Computed values

With DFT-r2SCAN, we obtain for Zn on Si's site next to interstitial Co in diamond cubic Si (space group Fd-3m) (in its lowest form at each charge) (remark: the spin is unsure) a lowest principal value of the elastic dipole (positive if it expands the crystal) (charge +1, Fermi level at the valence band top) of -1.9 eV, a middle principal value of the elastic dipole (positive if it expands the crystal) (charge +1, Fermi level at the valence band top) of -1.9 eV and a highest principal value of the elastic dipole (positive if it expands the crystal) (charge +1, Fermi level at the valence band top) of 9.2 eV.
With ωB97M-V//ωB97X-D3(BJ), we obtain for the reactant complex of the gas-phase abstraction Ru(cymene)(tmm) + F → Ru(cyclo[C(CH(CH3)2)CHCHC(CH2)CHCH])(tmm) + HF (doublet; cymene: p-cymene, tmm: trimethylenemethane) (remark: not checked against measurements) an enthalpy at 298 K relative to the separated reactants of -220.0 kJ/mol.
With DFT-r2SCAN, we obtain for Si3Ge (P-4m2) with Tl on 6.25% of the Ge sites (7.5×10²⁰ cm⁻³) (ordered alloy, periodic array of neutral dopants, at the undoped r2SCAN lattice, site symmetry -42m) (remark: not checked against measurements) a mean nearest-neighbor distance of Tl of 2.540 Å, a displacement of Tl from the lattice site of 0.00 Å and a mean nearest-neighbor distance of the replaced atom in the undoped host of 2.396 Å.
With DFT-HSE06, we obtain for the Ga_Al–Li_Al pair in AlN (charge +1, spin 3/2, about Cs symmetry, nucleus: N with 2 Al at 1.89 Å, 1 Ga at 1.96 Å and 1 Li at 2.08 Å, 3.48 Å from the atom with the most spin) an isotropic ¹⁴N hyperfine coupling a of 6.71 MHz, an axial ¹⁴N hyperfine coupling b (A∥ = a + 2b) of 11.0 MHz, a quadrupole coupling eQVzz/h of ¹⁴N of 4.99 MHz, a field-gradient asymmetry η of 0.22, a net spin on the atom (in its Voronoi cell) of 0.705 electrons and a net s spin on the atom (in its PAW sphere) of 0.016 electrons.
Calculations on an O atom (neighbours Zn at 1.92 Å (which has 3 O), Zn at 1.96 Å (4 O), Zn at 2.03 Å (3 O), In at 2.35 Å (5 O); 2.66 Å from the defect) at an O vacancy (charge 0; the missing O was bonded to 1 Ga and 3 Zn; nearest metals Zn at 1.4 Å, Ga at 1.6 Å, Zn at 2.4 Å, Zn at 2.6 Å and Zn at 3.3 Å) in amorphous In-Ga-Zn-O (In:Ga:Zn = 1:3:6) (1 eV broadening, energy scale calibrated to ZnO's measured peak) with LAK with a full core hole on r²SCAN geometries (remark: not checked against measurements; a learned potential made the glass; includes a lasting rearrangement of the glass) yield a peak cross-section of the O K-edge absorption (1st of 3 peaks) of 0.98 Mb, a peak cross-section of the O K-edge absorption (2nd of 3 peaks) of 0.76 Mb and a peak cross-section of the O K-edge absorption (3rd of 3 peaks) of 0.47 Mb.
Calculations on W on C's site in C (space group Fd-3m) (charge -1, spin 1/2, about D2d symmetry, nucleus: C with 4 C at 1.52 to 1.55 Å, 3.93 Å from the atom with the most spin, mean of 4 alike) with PBEsol on HSE06 geometries yield an isotropic ¹³C hyperfine coupling a of 3.75 MHz, an axial ¹³C hyperfine coupling b (A∥ = a + 2b) of 0.78 MHz and a net spin on the atom (in its Voronoi cell) of 0.006 electrons.
Calculations on the third intermediate in the aqueous cleavage of the Si-O bond of SiF-O at a corner of the cube Si8O12, whose other corners bear H (a cluster model of SiO2) by HF2⁻ (3 further explicit waters, etchant at 1 mol/L, associative path; at this point: adduct) with ωB97M-V/SMD//B3LYP-D4 yield a Si-O Wiberg bond order (bond to the leaving group) of 0.33, an intrinsic atomic orbital charge on the central Si of 1.94 e and an intrinsic atomic orbital charge on the leaving O of -0.84 e.
With r²SCAN+rVV10//rev-vdW-DF2, we obtain for CCCH2CHC(O)O adsorbed on Ir(100) (remark: the same calculation in rev-vdW-DF2 missed its lab check) a formation energy (against CH4(g), H2O(g) and H2(g)) of 5.48 eV.
With r²SCAN+rVV10, we obtain for centrosymmetric orthorhombic (Pbcn) HfO2 with Ba dopants on 6.25% of the metal sites and dopant-compensating vacancies on 3.12% of the O sites (clamped to the polar phase's (111) plane at +2% biaxial strain, in its own lowest orientation, one quasi-random Hf30Ba2O62 cell) (remark: not checked against measurements) a shortest edge of the pseudocubic cell of 5.055 Å, a middle edge of the pseudocubic cell of 5.233 Å and a longest edge of the pseudocubic cell of 5.455 Å.
Calculations on the gas-phase ligand exchange Pt(CH2CHCH2)2 + AlH3 → PtH(CH2CHCH2) + AlH2(CH2CHCH2) with transition-state theory with Eckart tunneling on PBE0-D3(BJ)//ωB97X-D3(BJ) (remark: not checked against measurements; in ωB97M-V at 300 °C it's limited by the products' separation, so only an upper bound; a lower saddle may exist; overstated, as the saddle lies below the reactants; the pair may be trapped as a complex) yield a log10 of the rate constant in cm³ molecule⁻¹ s⁻¹ (100 °C, high-pressure limit) of -17.9, a log10 of the rate constant in cm³ molecule⁻¹ s⁻¹ (200 °C, high-pressure limit) of -15.4, a log10 of the rate constant in cm³ molecule⁻¹ s⁻¹ (300 °C, high-pressure limit) of -13.8 and a log10 of the rate constant in cm³ molecule⁻¹ s⁻¹ (400 °C, high-pressure limit) of -12.7.
With G0W0@ωB97X-D3(BJ)//ωB97X-D3(BJ), we obtain for gaseous BF3(SMe2) (name: (dimethyl sulfide)trifluoroboron) a binding energy of occupied level 7 (counted from the highest, with levels of like energy grouped) of 15.5 eV, a binding energy of occupied level 8 (counted from the highest, with levels of like energy grouped) of 15.9 eV, a binding energy of occupied level 9 (counted from the highest, with levels of like energy grouped) of 15.9 eV, a binding energy of occupied level 10 (counted from the highest, with levels of like energy grouped) of 16.5 eV, a binding energy of occupied level 11 (counted from the highest, with levels of like energy grouped) of 17.6 eV and a binding energy of occupied level 12 (counted from the highest, with levels of like energy grouped) of 17.9 eV.
Calculations on the gas-phase ligand exchange Rh(hfac)(CO)2 + SiH2I2 → RhI(CO)2 + SiH2IOC(CF3)(CHC(CF3)(O)) (hfac: hexafluoroacetylacetonate) with PBE0-D3(BJ)//ωB97X-D3(BJ) (remark: not checked against measurements) yield a reaction enthalpy at 298 K of 74.0 kJ/mol.